r2SCAN with HSE06 band edges predicts that a Gd$_5$Si$_3$/Si(001) Schottky junction, with segregated Sc (remark: this method failed its lab check; 4f levels left out) has a barrier height Φ$_{Bn}$ of 0.13 eV and a barrier height Φ$_{Bp}$ of 0.99 eV.
r2SCAN with HSE06 band edges predicts that a ZrAl$_3$/AlGaN$_2$(10-10) Schottky junction (remark: this method failed its lab check) has a barrier height Φ$_{Bn}$ of 1.93 eV and a barrier height Φ$_{Bp}$ of 2.25 eV.
r2SCAN with HSE06 band edges gives TiRh3 on Si(111) (remark: this method failed its lab check) a barrier height Φ$_{Bn}$ of 0.63 eV and a barrier height Φ$_{Bp}$ of 0.49 eV.
r2SCAN with HSE06 band edges predicts that a Zr$_2$Si/Si(111) Schottky junction, with segregated Al (remark: this method failed its lab check) has a barrier height Φ$_{Bn}$ of 0.45 eV and a barrier height Φ$_{Bp}$ of 0.67 eV.
r²SCAN predicts that Se_N substitutional defect at the interface between Pt(001) and GaN(0001) (1.42×10¹⁴ cm⁻²) (remark: the cell has a built-in field; a lone dopant may differ; an idealized interface; this method failed its lab check on Si and Ge) has a Schottky barrier height for electrons, φ$_{Bn}$ of 1.36 eV and a Schottky barrier height to p-type material, φ$_{Bp}$ of 0.99 eV.
r2SCAN+rVV10 with HSE06 band edges predicts that Al(001) on HfO$_2$(001) (tetragonal zirconia type) has a barrier height Φ$_{Bn}$ of 1.38 eV. Experimentally, Al on HfO2 has a Schottky barrier for electrons of 2.5 eV (ALD film on (100) Si, internal photoemission).
r2SCAN+rVV10 with HSE06 band edges predicts that Ho(0001) on top of CaTa$_4$O$_{11}$(11-20) (remark: this method failed a lab check: a barrier's change between two metals on one substrate; 4f levels left out) has a barrier height Φ$_{Bn}$ of 0.56 eV and a barrier height Φ$_{Bp}$ of 4.39 eV.
r2SCAN+rVV10 with HSE06 band edges gives Pt$_2$Ge$_3$(100) on top of Tl$_2$O(0001) (remark: this method failed a lab check: a barrier's change between two metals on one substrate) a barrier height Φ$_{Bn}$ of -0.25 eV and a barrier height Φ$_{Bp}$ of 1.21 eV.